formula	symmetry	system	method	remark	result
Nb4N3	I4/mmm	Ru migration by the interstitial mechanism	r2SCAN	-	Bader charge of Ru (in the lowest state) -1.23 e; magnetic moment of Ru (in the lowest state) 0.0 μB; relaxation volume (in the lowest state) 16.0 Å³; shortest Ru-Nb distance (in the lowest state) 2.30 Å
the gas-phase ion-pair formation e⁻ + C2F5CH=CH2 → CH2CHCF2CF2⁺ + F⁻ + e⁻	-	parent molecule: 3,3,4,4,4-pentafluoro-1-butene	ωB97M-V//ωB97X-D3(BJ)	not checked against measurements	thermochemical threshold energy at 0 K 10.31 eV
gaseous NH⁺	-	doublet, cation of: imidogen	ωB97M-V//ωB97X-D3(BJ)	a ground state's spin is unsure	electronic energy of the quartet relative to the doublet 0.20 eV
coherently strained Ir on W(100)	-	3 ML coverage	r2SCAN+rVV10	the slab's magnetism may be an artefact	work function 5.07 eV; shortest distance from the first layer to substrate W 2.58 Å; Bader charge per atom of the first layer -0.69 e; magnitude of the top layer's Hirshfeld spin moment per atom 0.72 μB; top layer's d-band centre relative to the Fermi level -2.14 eV
unsupported (001) nanosheet comprising 6 cationic layers of orthorhombic Pca21-ZrO₂	-	polar axis c, 1×2 cell, with 2 × (OH⁻ added on the positive face and H⁺ added on the negative face), doped with 1 Ge for Zr per 53 Å² cell, dopants in the middle layers	PBEsol on r2SCAN+rVV10 geometries	not checked against measurements; sensitive to the arrangement of H; its sign can depend on which middle layer the dopants took	change on doping in the vacuum-level step (polarization's positive face minus polarization's negative face) 0.79 eV
SiH4 adsorbed on bare IrO2(110)	-	coverage 0.83 per nm², reacted: split into SiH2 (on Ir and O), H (on O) and H (on Ir), 2 Si-H bonds opened	rev-vdW-DF2	the same calculation in r2SCAN+rVV10 missed its lab check; the thin slab distorts; other products may be lower	reactive adsorption energy from the gas (negative if exothermic) -4.33 eV
AlH2(Me-amd) adsorbed on Al-terminated θ-CuAl2(001)	-	Me-amd: N,N'-dimethylacetamidinate	rev-vdW-DF2	this method missed its lab check	adsorption energy (negative if bound) -2.18 eV; formation energy (against Al(s), CH4(g), NH3(g) and H2(g)) 1.93 eV
attack of OH⁻, accompanied by N(CH₃)₄⁺, that cleaves the Si–O bond of SiF₃-OSi(OH)₃ (a molecular model of SiO₂) in water	-	associative reaction path, 1 M etchant as a preformed complex, 3 added explicit waters	PBE0-D3(BJ)/SMD//B3LYP-D4	this method missed its lab check; the vibrations don't confirm a saddle	Gibbs energy of the fourth transition state relative to the separated reactants (Si-O breaks, 25 °C) -30.7 kJ/mol